{"compound": "GaAs grown in a hydrogen ambient (10^−3.5 bar, 1000 °C, anion share 0.5) with Be at a doping level of 10^19.9 cm⁻³ and given a post-growth anneal at 350 °C", "method": "HSE (33% exact exchange) defect energies in mass action", "remark": "in holes, at the solubility limit", "log10 of the doping limit per cm³": 20.24}
{"compound": "solid solution of 5 mol% CdTe in ZnTe, P-doped at a level of 10^19.3 cm⁻³, after growth at 1000 °C with anion share 0.2", "method": "VASP (PBEsol)", "remark": "in holes, at the solubility limit", "log10 of the doping limit per cm³": 20.32}
{"compound": "4H-SiC crystal grown at 1200 °C (anion share 0.9) with Al incorporated at 10^16.5 cm⁻³", "method": "VASP (PBEsol)", "remark": "in holes, at the solubility limit", "log10 of the doping limit per cm³": 18.68}
{"compound": "C-doped GaAs–5% AlAs (doping level 10^16.8 cm⁻³) annealed at 550 °C after growth at 550 °C in 10^−0.5 bar of hydrogen at anion share 0.65", "method": "VASP (PBEsol with hybrid band edges)", "remark": "in holes, at the solubility limit", "log10 of the doping limit per cm³": 8.736}
{"compound": "Ga-doped Ge with a doping level of 10^20.08 cm⁻³ and a growth temperature of 825 °C", "method": "HSE (25% exact exchange in Si, 33% in Ge) defect energies in mass action", "remark": "in holes, at the solubility limit", "log10 of the doping limit per cm³": 20.66}
{"compound": "SnS with 10% SnSe, doped with 10^20.05 cm⁻³ Na, grown at 300 °C with anion share 0.85", "method": "VASP (PBEsol with hybrid band edges)", "remark": "in holes, at the solubility limit", "log10 of the doping limit per cm³": 19.60}
{"compound": "ZnTe, doped with 10^17.25 cm⁻³ P, grown at 930 °C with anion share 0.75 and 10^0 bar of hydrogen, annealed at 400 °C", "method": "VASP (PBEsol with hybrid band edges)", "remark": "in holes, at the solubility limit", "log10 of the doping limit per cm³": 18.78}
{"compound": "WS2–MoS2 alloy (40% MoS2) doped with Nb to 10^20.55 cm⁻³, grown at 1100 °C, anion share 0.85 and a hydrogen partial pressure of 10^−2 bar, with a post-growth anneal at 500 °C", "method": "HSE06 defect energies with mass action", "remark": "hydrogen from H2 or its compound with the anion, whichever gives it the lower chemical potential; in holes, at the solubility limit", "log10 of the doping limit per cm³": 20.68}
{"compound": "10^19.33 cm⁻³ Ga-doped Si–39 at.% Ge grown at a temperature of 450 °C", "method": "VASP (PBEsol)", "remark": "in holes, at the solubility limit", "log10 of the doping limit per cm³": 19.74}
{"compound": "GaAs grown in a hydrogen ambient (10^−1 bar, 750 °C, anion share 0.6) with Zn at a doping level of 10^19.5 cm⁻³ and given a post-growth anneal at 400 °C", "method": "Our DFT code (r2SCAN)", "remark": "in holes, at the solubility limit", "log10 of the doping limit per cm³": 20.57}
{"compound": "ZnTe containing 10^19 P atoms/cm³, grown at 900 °C and anion richness 0.35 (0 = anion-poor, 1 = anion-rich)", "method": "Our DFT code (r2SCAN)", "remark": "in holes, at the solubility limit", "log10 of the doping limit per cm³": 20.20}
{"compound": "Ga-doped Si with a doping level of 10^20 cm⁻³ and a growth temperature of 1200 °C", "method": "HSE (25% exact exchange in Si, 33% in Ge) defect energies with mass action", "remark": "in holes, at the solubility limit", "log10 of the doping limit per cm³": 20.06}
{"compound": "GaSb, doped with 10^19.35 cm⁻³ Zn, grown at 690 °C with anion share 0.72 and 10^−2 bar of hydrogen, annealed at 450 °C", "method": "HSE (33% exact exchange) defect energies in mass action", "remark": "in holes, at the solubility limit", "log10 of the doping limit per cm³": 20.53}
{"compound": "SnSe containing 10^18.1 Na atoms/cm³, grown at 200 °C and anion richness 1 (0 = anion-poor, 1 = anion-rich)", "method": "Our DFT code (r2SCAN)", "remark": "in holes, at the solubility limit", "log10 of the doping limit per cm³": 19.57}
{"compound": "WS2 containing 10^20 Ta atoms/cm³, grown at 900 °C and anion richness 0.6 (0 = anion-poor, 1 = anion-rich)", "method": "HSE06 defect energies with mass action", "remark": "in holes, at the solubility limit", "log10 of the doping limit per cm³": 20.60}
{"compound": "4H-SiC, doped with 10^18.3 cm⁻³ Al, grown at 1700 °C with anion share 1 and 10^−1 bar of hydrogen, annealed at 1200 °C", "method": "VASP (PBEsol with hybrid band edges)", "remark": "hydrogen from H2 or its compound with the anion, whichever gives it the lower chemical potential; in holes, at the solubility limit", "log10 of the doping limit per cm³": 17.19}
{"compound": "WSe2 containing 10^20.7 Ta atoms/cm³, grown at 400 °C and anion richness 0 (0 = anion-poor, 1 = anion-rich)", "method": "Our DFT code (r2SCAN)", "remark": "in holes, at the solubility limit", "log10 of the doping limit per cm³": 20.27}
{"compound": "Si-doped AlGaN (81% Al, [Si] = 10^19.1 cm⁻³) grown at 1050 °C with Δμ(N) = −0.1 eV", "method": "HSE (32% exact exchange) defect energies with charge neutrality", "remark": "the most electrons that any dose of the donor gives", "log10 of the doping limit per cm³": 15.79}
{"compound": "4H-SiC, doped with 10^17 cm⁻³ Ga, grown at 1700 °C with anion share 1", "method": "VASP (PBEsol)", "remark": "in holes, at the solubility limit", "log10 of the doping limit per cm³": 18.44}
{"compound": "GaSb containing 10^19.65 Be atoms/cm³, grown at 700 °C and anion richness 0.73 (0 = anion-poor, 1 = anion-rich)", "method": "Our DFT code (r2SCAN)", "remark": "in holes, at the solubility limit", "log10 of the doping limit per cm³": 20.54}
{"compound": "GaP containing 10^17.24 Zn atoms/cm³, grown at 650 °C and anion richness 0.5 (0 = anion-poor, 1 = anion-rich)", "method": "HSE (33% exact exchange) defect energies in mass action", "remark": "in holes, at the solubility limit", "log10 of the doping limit per cm³": 18.32}
{"compound": "MoS2 containing 10^20.51 Nb atoms/cm³, grown at 1100 °C and anion richness 0.7 (0 = anion-poor, 1 = anion-rich)", "method": "HSE06 defect energies with mass action", "remark": "in holes, at the solubility limit", "log10 of the doping limit per cm³": 20.58}
{"compound": "Ge with 35% Si, doped with 10^20.12 cm⁻³ Ga and 10^20 cm⁻³ Sn, grown at 750 °C", "method": "Our DFT code (r2SCAN)", "remark": "in holes, at the solubility limit", "log10 of the doping limit per cm³": 20.69}
{"compound": "InP, doped with 10^16.5 cm⁻³ Be, grown at 1000 °C with anion share 0.88", "method": "Our DFT code (r2SCAN)", "remark": "in holes, at the solubility limit", "log10 of the doping limit per cm³": 18.12}
{"compound": "10^19.25 cm⁻³ Ga-doped Ge–10 at.% Si grown at a temperature of 800 °C", "method": "Our DFT code (r2SCAN)", "remark": "in holes, at the solubility limit", "log10 of the doping limit per cm³": 20.86}
{"compound": "solid solution of 20 mol% GaAs in GaSb, Zn-doped at a level of 10^18.2 cm⁻³, after growth at 450 °C with anion share 0.3", "method": "HSE (33% exact exchange) defect energies in mass action", "remark": "in holes, at the solubility limit", "log10 of the doping limit per cm³": 19.90}
{"compound": "GaSb–AlSb alloy (40% AlSb) doped with Ge to 10^18.6 cm⁻³, grown at 450 °C, anion share 0.5 and a hydrogen partial pressure of 10^−3 bar, with a post-growth anneal at 350 °C", "method": "VASP (PBEsol with hybrid band edges)", "remark": "in holes, at the solubility limit", "log10 of the doping limit per cm³": 19.06}
{"compound": "Si, doped with 10^20.16 cm⁻³ Ga and 10^20.1 cm⁻³ Sn, grown at 1200 °C", "method": "HSE (25% exact exchange in Si, 33% in Ge) defect energies in mass action", "remark": "in holes, at the solubility limit", "log10 of the doping limit per cm³": 20.06}
{"compound": "solid solution of 35 mol% AlAs in GaAs, Be-doped at a level of 10^19 cm⁻³, after growth at 875 °C with anion share 0.6", "method": "HSE (33% exact exchange) defect energies in mass action", "remark": "in holes, at the solubility limit", "log10 of the doping limit per cm³": 19.65}
{"compound": "diamond (C), doped with 10^19 cm⁻³ B, grown at 1100 °C", "method": "VASP (PBEsol)", "remark": "in holes, at the solubility limit", "log10 of the doping limit per cm³": 18.28}
{"compound": "WSe2 containing 10^17.5 As atoms/cm³, grown at 1025 °C and anion richness 0.12 (0 = anion-poor, 1 = anion-rich)", "method": "Our DFT code (r2SCAN)", "remark": "in holes, at the solubility limit", "log10 of the doping limit per cm³": 20.10}
{"compound": "BP containing 10^19.9 Si atoms/cm³, grown at 1100 °C and anion richness 0 (0 = anion-poor, 1 = anion-rich)", "method": "Our DFT code (r2SCAN)", "remark": "in holes, at the solubility limit", "log10 of the doping limit per cm³": 19.48}